HSE06 on r²SCAN geometries predicts that an O atom (bonded to 1 In and 3 Zn; 3.43 Å from the defect) at interstitial H (charge -1; as a hydroxyl; nearest metals Zn at 2.4 Å, Zn at 2.5 Å, Zn at 2.5 Å, Zn at 2.6 Å and Zn at 2.7 Å) in amorphous In-Zn oxide (In:Zn = 1:5) (remark: such values missed their lab check; a learned potential made the glass; metals trap two of the electrons, and in HSE06 such forms are almost never as stable as charge +1; includes a lasting rearrangement of the glass; the sign means little, as η is near 1) has a quadrupole coupling C_Q of ¹⁷O of -3.27 MHz.